| Formula | Symmetry | Case | Theory | Remark | Result |
|---|---|---|---|---|---|
| Sn7In6 | R-3m | (10-11)-oriented surface, 10.9 Å slab | TASK | - | density of electronic states g(E) within roughly 0.2 eV on either side of the Fermi level 0.422 states/eV per atom |
| MgNiSi | P4/nmm | (100) surface, 7.7 Å film | WC | - | density of electronic states g(E) within roughly 0.2 eV on either side of the Fermi level 0.468 states/eV per atom |
| Ni3Sn | P63/mmc | (10-10) surface, 13.6 Å film | vdW-DF3-opt2 | - | density of electronic states g(E) within roughly 0.2 eV on either side of the Fermi level 0.900 states/eV per atom |
| GaZnFe4 | C2/m | (010)-oriented surface, 4.0 Å slab | HSE06 hybrid DFT | - | density of electronic states g(E) within roughly 0.2 eV on either side of the Fermi level 0.349 states/eV per atom; degree of spin polarisation around EF -11.70 %; largest atomic spin magnetic moment 3.146 Bohr magnetons |
| TiSiNbGe3 | C2 | (100) surface, 4.3 Å film | HSE06 hybrid DFT | - | density of electronic states g(E) within roughly 0.2 eV on either side of the Fermi level 0.208 states/eV per atom |
| Hf2AsP | R-3m | (10-10)-oriented surface, 5.3 Å slab | r2SCAN meta-GGA | - | density of electronic states g(E) within roughly 0.2 eV on either side of the Fermi level 0.628 states/eV per atom |
| NiCu4Al5 | P4/mmm | (101) surface, 8.7 Å film | HSE06 hybrid DFT | doubtful | density of electronic states g(E) within roughly 0.2 eV on either side of the Fermi level 0.220 states/eV per atom |
| CuRhTi6 | I4/mmm | (100)-oriented surface, 10.6 Å slab | HISS | - | density of electronic states g(E) within roughly 0.2 eV on either side of the Fermi level 0.644 states/eV per atom |